Calculated properties

- Na<sub>3</sub>WO<sub>3</sub>N (Pmn2<sub>1</sub>): r2SCAN shifted to the HSE06 gap long-wavelength index of refraction 1.75, ion-clamped dielectric constant 3.06, 589 nm refractive index 1.78, double refraction at long wavelengths 0.162, birefringence at 589 nm 0.180, reciprocal dispersive power 31
- NaPF6·H2O (Pnna): r2SCAN shifted to the HSE06 gap long-wavelength index of refraction 1.35, ion-clamped dielectric constant 1.81, 589 nm refractive index 1.35, double refraction at long wavelengths 0.018, birefringence at 589 nm 0.018, reciprocal dispersive power 130
- K2ZnNiF6 (Fm-3m): r2SCAN+U shifted to the HSE06 gap long-wavelength index of refraction 1.49, ion-clamped dielectric constant 2.22, 589 nm refractive index 1.50, reciprocal dispersive power 84, photon energy hν at the 1 per micron onset of direct absorption 6.55 eV, calculated E<sub>onset</sub> − E<sub>g</sub> 0.49 eV
- K<sub>4</sub>PtP<sub>2</sub>S<sub>8</sub> (P-1): r2SCAN+rVV10 shifted to the HSE06 gap long-wavelength index of refraction 2.07, ion-clamped dielectric constant 4.28, 589 nm refractive index 2.14, double refraction at long wavelengths 0.207, birefringence at 589 nm 0.242, reciprocal dispersive power 19